Relaxed structures from a DFT study of AlH(CH3)2I adsorbed on Al/Cu-terminated η2-CuAl(001) (axes b < c < a)

They can include metastable forms and reference structures, such as a clean host or a free molecule. Learned potentials proposed many of the starting structures, and made any amorphous part.

A slab (Al61C2Cu55H7I), relaxed in rev-vdW-DF2 with the first 80 atoms held:
126
Lattice="11.861 0 0 -5.7262 10.3872 0 0 0 30" pbc="T T F"
Al 3.222 1.439 6
Cu 5.719 1.651 6.026
Al -0.295 3.516 6
Cu 2.202 3.728 6.026
Al 8.048 5.594 6
Cu -1.315 5.806 6.026
Al 4.531 7.671 6
Cu 7.028 7.883 6.026
Al 1.013 9.749 6
Cu 3.511 9.961 6.026
Al 8.217 1.863 6.053
Al 4.699 3.94 6.053
Al 1.182 6.018 6.053
Al -2.335 8.095 6.053
Al 6.008 10.173 6.053
Cu 1.074 1.818 7.314
Cu 9.417 3.895 7.314
Cu 5.9 5.973 7.314
Cu 2.382 8.05 7.314
Cu -1.135 10.128 7.314
Cu 10.333 1.429 7.399
Cu 6.815 3.507 7.399
Cu 3.298 5.584 7.399
Cu -0.219 7.662 7.399
Cu -3.737 9.739 7.399
Al 5.745 1.694 8.638
Al 2.228 3.772 8.638
Al -1.29 5.849 8.638
Al 7.054 7.926 8.638
Al 3.536 10.004 8.638
Al 2.954 0.985 8.86
Al -0.563 3.063 8.86
Al 7.78 5.14 8.86
Al 4.263 7.217 8.86
Al 0.745 9.295 8.86
Al 0.163 0.276 9.083
Al 8.507 2.353 9.083
Al 4.989 4.431 9.083
Al 1.472 6.508 9.083
Al -2.046 8.586 9.083
Cu 7.436 0.541 10.321
Cu 3.919 2.618 10.321
Cu 0.401 4.696 10.321
Cu -3.116 6.773 10.321
Cu 5.227 8.851 10.321
Cu 4.834 0.152 10.406
Cu 1.317 2.229 10.406
Cu -2.201 4.307 10.406
Cu 6.143 6.384 10.406
Cu 2.625 8.462 10.406
Al 9.552 0.107 11.668
Cu 0.189 0.319 11.694
Al 2.686 0.531 11.72
Al 6.035 2.185 11.668
Cu 8.532 2.397 11.694
Al -0.832 2.608 11.72
Al 2.517 4.262 11.668
Cu 5.015 4.474 11.694
Al 7.512 4.686 11.72
Al -1 6.34 11.668
Cu 1.497 6.551 11.694
Al 3.995 6.763 11.72
Al -4.518 8.417 11.668
Cu -2.02 8.629 11.694
Al 0.477 8.841 11.72
Cu 7.404 0.486 12.982
Cu 3.886 2.564 12.982
Cu 0.369 4.641 12.982
Cu -3.148 6.718 12.982
Cu 5.195 8.796 12.982
Cu 4.802 0.097 13.067
Cu 1.284 2.175 13.067
Cu -2.233 4.252 13.067
Cu 6.111 6.33 13.067
Cu 2.593 8.407 13.067
Al 0.214 0.362 14.305
Al 8.557 2.44 14.305
Al 5.04 4.517 14.305
Al 1.523 6.595 14.305
Al -1.995 8.672 14.305
Al 5.783 1.758 14.532
Al -1.249 5.919 14.532
Al 7.092 7.992 14.53
Al 3.576 10.07 14.531
Al 2.262 3.83 14.553
Al 2.998 1.009 14.732
Al -0.561 3.114 14.735
Al 4.291 7.264 14.75
Al 0.773 9.339 14.739
Al 7.811 5.193 14.758
Cu 10.255 1.287 16.07
Cu 6.734 3.372 16.066
Cu 3.188 5.466 16.082
Cu -0.273 7.516 16.067
Cu -3.824 9.6 16.066
Cu 7.695 0.982 16.174
Cu 4.161 3.06 16.16
Cu 0.666 5.119 16.151
Cu -2.85 7.207 16.182
Cu 5.484 9.294 16.183
Al 0.604 1.021 17.135
Al 8.936 3.074 17.116
Al 5.399 5.141 17.114
Al -1.621 9.292 17.111
Cu 3.051 1.137 17.222
Cu -0.47 3.221 17.23
Cu 4.339 7.365 17.249
Cu 0.828 9.451 17.229
Al 5.509 1.32 17.308
Cu 7.876 5.296 17.262
Al -1.49 5.471 17.325
Al 6.816 7.535 17.299
Al 3.272 9.565 17.271
Al 2.028 3.434 17.446
Al 1.826 7.134 17.399
H 2.376 3.926 19.018
H 4.782 5.743 20.087
I 1.168 6.759 20.087
H 5.108 4.077 20.63
Al 2.57 4.502 20.601
C 4.468 4.96 20.797
H 0.478 3.215 21.369
C 1.491 3.364 21.773
H 4.688 5.335 21.81
H 1.956 2.371 21.885
H 1.388 3.794 22.781

A slab (Al61C2Cu55H7I), relaxed in rev-vdW-DF2 with the first 80 atoms held:
126
Lattice="11.861 0 0 -5.7262 10.3872 0 0 0 30" pbc="T T F"
Al 3.222 1.439 6
Cu 5.719 1.651 6.026
Al -0.295 3.516 6
Cu 2.202 3.728 6.026
Al 8.048 5.594 6
Cu -1.315 5.806 6.026
Al 4.531 7.671 6
Cu 7.028 7.883 6.026
Al 1.013 9.749 6
Cu 3.511 9.961 6.026
Al 8.217 1.863 6.053
Al 4.699 3.94 6.053
Al 1.182 6.018 6.053
Al -2.335 8.095 6.053
Al 6.008 10.173 6.053
Cu 1.074 1.818 7.314
Cu 9.417 3.895 7.314
Cu 5.9 5.973 7.314
Cu 2.382 8.05 7.314
Cu -1.135 10.128 7.314
Cu 10.333 1.429 7.399
Cu 6.815 3.507 7.399
Cu 3.298 5.584 7.399
Cu -0.219 7.662 7.399
Cu -3.737 9.739 7.399
Al 5.745 1.694 8.638
Al 2.228 3.772 8.638
Al -1.29 5.849 8.638
Al 7.054 7.926 8.638
Al 3.536 10.004 8.638
Al 2.954 0.985 8.86
Al -0.563 3.063 8.86
Al 7.78 5.14 8.86
Al 4.263 7.217 8.86
Al 0.745 9.295 8.86
Al 0.163 0.276 9.083
Al 8.507 2.353 9.083
Al 4.989 4.431 9.083
Al 1.472 6.508 9.083
Al -2.046 8.586 9.083
Cu 7.436 0.541 10.321
Cu 3.919 2.618 10.321
Cu 0.401 4.696 10.321
Cu -3.116 6.773 10.321
Cu 5.227 8.851 10.321
Cu 4.834 0.152 10.406
Cu 1.317 2.229 10.406
Cu -2.201 4.307 10.406
Cu 6.143 6.384 10.406
Cu 2.625 8.462 10.406
Al 9.552 0.107 11.668
Cu 0.189 0.319 11.694
Al 2.686 0.531 11.72
Al 6.035 2.185 11.668
Cu 8.532 2.397 11.694
Al -0.832 2.608 11.72
Al 2.517 4.262 11.668
Cu 5.015 4.474 11.694
Al 7.512 4.686 11.72
Al -1 6.34 11.668
Cu 1.497 6.551 11.694
Al 3.995 6.763 11.72
Al -4.518 8.417 11.668
Cu -2.02 8.629 11.694
Al 0.477 8.841 11.72
Cu 7.404 0.486 12.982
Cu 3.886 2.564 12.982
Cu 0.369 4.641 12.982
Cu -3.148 6.718 12.982
Cu 5.195 8.796 12.982
Cu 4.802 0.097 13.067
Cu 1.284 2.175 13.067
Cu -2.233 4.252 13.067
Cu 6.111 6.33 13.067
Cu 2.593 8.407 13.067
Al 0.214 0.362 14.305
Al 8.557 2.44 14.305
Al 5.04 4.517 14.305
Al 1.523 6.595 14.305
Al -1.995 8.672 14.305
Al 5.787 1.764 14.532
Al -1.252 5.913 14.532
Al 7.093 7.993 14.531
Al 3.575 10.069 14.53
Al 2.262 3.83 14.553
Al 2.998 1.012 14.735
Al -0.564 3.112 14.732
Al 7.805 5.186 14.738
Al 4.291 7.265 14.75
Al 0.777 9.348 14.758
Cu 10.253 1.286 16.066
Cu 6.714 3.389 16.067
Cu 3.248 5.431 16.081
Cu -0.299 7.525 16.066
Cu -3.824 9.602 16.071
Cu 7.688 0.984 16.182
Cu 4.162 3.054 16.151
Cu 0.671 5.121 16.16
Cu -2.855 7.212 16.174
Cu 5.492 9.289 16.183
Al 0.602 1.022 17.136
Al 8.92 3.066 17.111
Al 1.896 7.21 17.114
Al -1.622 9.31 17.116
Cu 3.048 1.144 17.23
Cu -0.477 3.22 17.222
Cu 7.878 5.288 17.229
Cu 4.355 7.355 17.249
Al 5.51 1.336 17.325
Al -1.503 5.462 17.308
Al 6.797 7.483 17.272
Cu 0.836 9.454 17.263
Al 3.308 9.607 17.299
Al 2.029 3.434 17.446
Al 5.366 5.043 17.398
H 2.293 3.985 19.015
I 5.36 4.281 20.085
H 2.722 6.953 20.117
Al 2.706 4.412 20.602
H 1.108 6.428 20.66
C 2.191 6.292 20.822
H 2.591 1.948 21.335
C 2.235 2.901 21.755
H 2.416 6.654 21.838
H 1.142 2.826 21.871
H 2.666 3.003 22.763

A slab (Al61C2Cu55H7I), relaxed in rev-vdW-DF2 with the first 80 atoms held:
126
Lattice="11.861 0 0 -5.7262 10.3872 0 0 0 30" pbc="T T F"
Al 3.222 1.439 6
Cu 5.719 1.651 6.026
Al -0.295 3.516 6
Cu 2.202 3.728 6.026
Al 8.048 5.594 6
Cu -1.315 5.806 6.026
Al 4.531 7.671 6
Cu 7.028 7.883 6.026
Al 1.013 9.749 6
Cu 3.511 9.961 6.026
Al 8.217 1.863 6.053
Al 4.699 3.94 6.053
Al 1.182 6.018 6.053
Al -2.335 8.095 6.053
Al 6.008 10.173 6.053
Cu 1.074 1.818 7.314
Cu 9.417 3.895 7.314
Cu 5.9 5.973 7.314
Cu 2.382 8.05 7.314
Cu -1.135 10.128 7.314
Cu 10.333 1.429 7.399
Cu 6.815 3.507 7.399
Cu 3.298 5.584 7.399
Cu -0.219 7.662 7.399
Cu -3.737 9.739 7.399
Al 5.745 1.694 8.638
Al 2.228 3.772 8.638
Al -1.29 5.849 8.638
Al 7.054 7.926 8.638
Al 3.536 10.004 8.638
Al 2.954 0.985 8.86
Al -0.563 3.063 8.86
Al 7.78 5.14 8.86
Al 4.263 7.217 8.86
Al 0.745 9.295 8.86
Al 0.163 0.276 9.083
Al 8.507 2.353 9.083
Al 4.989 4.431 9.083
Al 1.472 6.508 9.083
Al -2.046 8.586 9.083
Cu 7.436 0.541 10.321
Cu 3.919 2.618 10.321
Cu 0.401 4.696 10.321
Cu -3.116 6.773 10.321
Cu 5.227 8.851 10.321
Cu 4.834 0.152 10.406
Cu 1.317 2.229 10.406
Cu -2.201 4.307 10.406
Cu 6.143 6.384 10.406
Cu 2.625 8.462 10.406
Al 9.552 0.107 11.668
Cu 0.189 0.319 11.694
Al 2.686 0.531 11.72
Al 6.035 2.185 11.668
Cu 8.532 2.397 11.694
Al -0.832 2.608 11.72
Al 2.517 4.262 11.668
Cu 5.015 4.474 11.694
Al 7.512 4.686 11.72
Al -1 6.34 11.668
Cu 1.497 6.551 11.694
Al 3.995 6.763 11.72
Al -4.518 8.417 11.668
Cu -2.02 8.629 11.694
Al 0.477 8.841 11.72
Cu 7.404 0.486 12.982
Cu 3.886 2.564 12.982
Cu 0.369 4.641 12.982
Cu -3.148 6.718 12.982
Cu 5.195 8.796 12.982
Cu 4.802 0.097 13.067
Cu 1.284 2.175 13.067
Cu -2.233 4.252 13.067
Cu 6.111 6.33 13.067
Cu 2.593 8.407 13.067
Al 0.214 0.362 14.305
Al 8.557 2.44 14.305
Al 5.04 4.517 14.305
Al 1.523 6.595 14.305
Al -1.995 8.672 14.305
Al 5.784 1.76 14.53
Al 2.269 3.842 14.532
Al 7.092 7.99 14.532
Al 3.576 10.07 14.53
Al -1.256 5.907 14.553
Al -0.52 3.09 14.735
Al 7.78 5.19 14.731
Al 4.288 7.263 14.739
Al 0.773 9.342 14.75
Al 2.985 1.038 14.758
Cu 10.246 1.292 16.07
Cu 6.735 3.363 16.066
Cu 3.196 5.467 16.067
Cu -0.27 7.508 16.082
Cu -3.816 9.603 16.066
Cu 7.7 0.979 16.183
Cu 4.17 3.061 16.182
Cu 0.644 5.132 16.151
Cu -2.846 7.199 16.16
Cu 5.488 9.29 16.174
Al 0.586 1 17.116
Al 8.945 3.099 17.135
Al 5.403 5.144 17.111
Al -1.622 9.288 17.114
Cu -0.469 3.221 17.23
Cu 7.866 5.298 17.222
Cu 4.36 7.365 17.229
Cu 0.838 9.433 17.248
Cu 3.045 1.144 17.262
Al 5.517 1.297 17.299
Al 1.993 3.413 17.325
Al 6.84 7.539 17.309
Al 3.279 9.56 17.271
Al -1.49 5.511 17.445
Al 1.848 7.12 17.399
H -1.228 6.049 19.019
I 1.834 6.37 20.089
H -0.803 9.043 20.081
Al -0.82 6.508 20.6
H -2.423 8.521 20.61
C -1.342 8.39 20.787
H -0.931 4.058 21.383
C -1.293 5.019 21.78
H -1.13 8.766 21.801
H -2.387 4.944 21.891
H -0.868 5.145 22.788

A slab (Al61C2Cu55H7I), relaxed in rev-vdW-DF2 with the first 80 atoms held:
126
Lattice="11.861 0 0 -5.7262 10.3872 0 0 0 30" pbc="T T F"
Al 3.222 1.439 6
Cu 5.719 1.651 6.026
Al -0.295 3.516 6
Cu 2.202 3.728 6.026
Al 8.048 5.594 6
Cu -1.315 5.806 6.026
Al 4.531 7.671 6
Cu 7.028 7.883 6.026
Al 1.013 9.749 6
Cu 3.511 9.961 6.026
Al 8.217 1.863 6.053
Al 4.699 3.94 6.053
Al 1.182 6.018 6.053
Al -2.335 8.095 6.053
Al 6.008 10.173 6.053
Cu 1.074 1.818 7.314
Cu 9.417 3.895 7.314
Cu 5.9 5.973 7.314
Cu 2.382 8.05 7.314
Cu -1.135 10.128 7.314
Cu 10.333 1.429 7.399
Cu 6.815 3.507 7.399
Cu 3.298 5.584 7.399
Cu -0.219 7.662 7.399
Cu -3.737 9.739 7.399
Al 5.745 1.694 8.638
Al 2.228 3.772 8.638
Al -1.29 5.849 8.638
Al 7.054 7.926 8.638
Al 3.536 10.004 8.638
Al 2.954 0.985 8.86
Al -0.563 3.063 8.86
Al 7.78 5.14 8.86
Al 4.263 7.217 8.86
Al 0.745 9.295 8.86
Al 0.163 0.276 9.083
Al 8.507 2.353 9.083
Al 4.989 4.431 9.083
Al 1.472 6.508 9.083
Al -2.046 8.586 9.083
Cu 7.436 0.541 10.321
Cu 3.919 2.618 10.321
Cu 0.401 4.696 10.321
Cu -3.116 6.773 10.321
Cu 5.227 8.851 10.321
Cu 4.834 0.152 10.406
Cu 1.317 2.229 10.406
Cu -2.201 4.307 10.406
Cu 6.143 6.384 10.406
Cu 2.625 8.462 10.406
Al 9.552 0.107 11.668
Cu 0.189 0.319 11.694
Al 2.686 0.531 11.72
Al 6.035 2.185 11.668
Cu 8.532 2.397 11.694
Al -0.832 2.608 11.72
Al 2.517 4.262 11.668
Cu 5.015 4.474 11.694
Al 7.512 4.686 11.72
Al -1 6.34 11.668
Cu 1.497 6.551 11.694
Al 3.995 6.763 11.72
Al -4.518 8.417 11.668
Cu -2.02 8.629 11.694
Al 0.477 8.841 11.72
Cu 7.404 0.486 12.982
Cu 3.886 2.564 12.982
Cu 0.369 4.641 12.982
Cu -3.148 6.718 12.982
Cu 5.195 8.796 12.982
Cu 4.802 0.097 13.067
Cu 1.284 2.175 13.067
Cu -2.233 4.252 13.067
Cu 6.111 6.33 13.067
Cu 2.593 8.407 13.067
Al 0.214 0.362 14.305
Al 8.557 2.44 14.305
Al 5.04 4.517 14.305
Al 1.523 6.595 14.305
Al -1.995 8.672 14.305
Al 2.27 3.842 14.527
Al -1.253 5.917 14.53
Al 7.092 7.989 14.537
Al 3.577 10.072 14.526
Al 5.778 1.747 14.552
Al 2.963 1.042 14.748
Al 7.809 5.183 14.741
Al 4.288 7.265 14.74
Al 0.789 9.32 14.731
Al -0.536 3.114 14.757
Cu 10.248 1.293 16.072
Cu 4.189 3.033 16.149
Cu 6.712 3.383 16.072
Cu 3.24 5.438 16.064
Cu -0.304 7.522 16.068
Cu -3.812 9.6 16.075
Cu 7.675 0.98 16.153
Cu 0.661 5.13 16.174
Cu -2.859 7.22 16.184
Cu 5.49 9.291 16.172
Al 0.596 0.998 17.116
Al 8.906 3.056 17.137
Al 1.898 7.212 17.117
Al -1.599 9.338 17.124
Cu 7.866 5.288 17.233
Cu 4.346 7.374 17.231
Cu 0.843 9.45 17.221
Cu 3.062 1.151 17.253
Cu -0.474 3.217 17.263
Al 2.019 3.394 17.305
Al -1.527 5.457 17.299
Al 6.789 7.486 17.281
Al 3.303 9.626 17.297
Al 5.351 5.058 17.367
Al 5.565 1.372 17.481
H 4.936 4.536 18.924
I 6.308 1.822 20.117
H 7.618 5.382 20.452
Al 5.279 4.299 20.566
H 2.889 3.378 20.859
C 6.756 5.454 21.134
H 6.439 6.51 21.157
C 3.518 4.101 21.403
H 2.983 5.065 21.418
H 7.108 5.194 22.145
H 3.596 3.752 22.444

A slab (Al61C2Cu55H7I), relaxed in rev-vdW-DF2 with the first 80 atoms held:
126
Lattice="11.861 0 0 -5.7262 10.3872 0 0 0 30" pbc="T T F"
Al 3.222 1.439 6
Cu 5.719 1.651 6.026
Al -0.295 3.516 6
Cu 2.202 3.728 6.026
Al 8.048 5.594 6
Cu -1.315 5.806 6.026
Al 4.531 7.671 6
Cu 7.028 7.883 6.026
Al 1.013 9.749 6
Cu 3.511 9.961 6.026
Al 8.217 1.863 6.053
Al 4.699 3.94 6.053
Al 1.182 6.018 6.053
Al -2.335 8.095 6.053
Al 6.008 10.173 6.053
Cu 1.074 1.818 7.314
Cu 9.417 3.895 7.314
Cu 5.9 5.973 7.314
Cu 2.382 8.05 7.314
Cu -1.135 10.128 7.314
Cu 10.333 1.429 7.399
Cu 6.815 3.507 7.399
Cu 3.298 5.584 7.399
Cu -0.219 7.662 7.399
Cu -3.737 9.739 7.399
Al 5.745 1.694 8.638
Al 2.228 3.772 8.638
Al -1.29 5.849 8.638
Al 7.054 7.926 8.638
Al 3.536 10.004 8.638
Al 2.954 0.985 8.86
Al -0.563 3.063 8.86
Al 7.78 5.14 8.86
Al 4.263 7.217 8.86
Al 0.745 9.295 8.86
Al 0.163 0.276 9.083
Al 8.507 2.353 9.083
Al 4.989 4.431 9.083
Al 1.472 6.508 9.083
Al -2.046 8.586 9.083
Cu 7.436 0.541 10.321
Cu 3.919 2.618 10.321
Cu 0.401 4.696 10.321
Cu -3.116 6.773 10.321
Cu 5.227 8.851 10.321
Cu 4.834 0.152 10.406
Cu 1.317 2.229 10.406
Cu -2.201 4.307 10.406
Cu 6.143 6.384 10.406
Cu 2.625 8.462 10.406
Al 9.552 0.107 11.668
Cu 0.189 0.319 11.694
Al 2.686 0.531 11.72
Al 6.035 2.185 11.668
Cu 8.532 2.397 11.694
Al -0.832 2.608 11.72
Al 2.517 4.262 11.668
Cu 5.015 4.474 11.694
Al 7.512 4.686 11.72
Al -1 6.34 11.668
Cu 1.497 6.551 11.694
Al 3.995 6.763 11.72
Al -4.518 8.417 11.668
Cu -2.02 8.629 11.694
Al 0.477 8.841 11.72
Cu 7.404 0.486 12.982
Cu 3.886 2.564 12.982
Cu 0.369 4.641 12.982
Cu -3.148 6.718 12.982
Cu 5.195 8.796 12.982
Cu 4.802 0.097 13.067
Cu 1.284 2.175 13.067
Cu -2.233 4.252 13.067
Cu 6.111 6.33 13.067
Cu 2.593 8.407 13.067
Al 0.214 0.362 14.305
Al 8.557 2.44 14.305
Al 5.04 4.517 14.305
Al 1.523 6.595 14.305
Al -1.995 8.672 14.305
Al 5.787 1.762 14.536
Al 2.273 3.839 14.527
Al -1.238 5.913 14.529
Al 7.084 8.001 14.536
Al 3.576 10.075 14.532
Al -0.515 3.109 14.747
Al 4.273 7.277 14.74
Al 2.99 1.036 14.763
Al 7.815 5.196 14.793
Al 0.777 9.351 14.754
Cu 10.255 1.3 16.061
Cu 6.734 3.385 16.054
Cu 3.211 5.459 16.054
Cu -0.301 7.534 16.054
Cu -3.814 9.598 16.075
Cu 7.706 1 16.201
Cu 4.178 3.068 16.192
Cu 0.664 5.156 16.174
Cu -2.871 7.192 16.172
Cu 5.507 9.292 16.192
Al 0.595 1.043 17.082
Al 8.964 3.124 17.079
Al 5.409 5.194 17.085
Al 1.902 7.24 17.117
Al -1.617 9.303 17.125
Cu -0.477 3.265 17.249
Cu 4.37 7.389 17.243
Cu 3.048 1.152 17.273
Al 5.522 1.322 17.317
Al 1.999 3.415 17.316
Cu 0.846 9.464 17.256
Al 3.324 9.627 17.311
Cu 7.858 5.313 17.368
Al -1.437 5.567 17.445
Al 6.868 7.632 17.479
H 7.946 4.769 18.863
H -4.568 9.155 19.027
C 7.145 8.252 19.649
Al 7.775 6.263 19.771
I -1.407 6.493 20.123
H 6.14 8.303 20.093
H -3.971 8.432 20.451
H 5.809 5.483 21.212
C 6.888 5.619 21.395
H 7.294 4.646 21.712
H 6.994 6.321 22.236
